First-principles data

Q: What does PET-OMat-S (machine-learned potential) give for Pt9Pd3Nb4 (space group #8)?
A: The formation enthalpy is -0.62 eV atom⁻¹.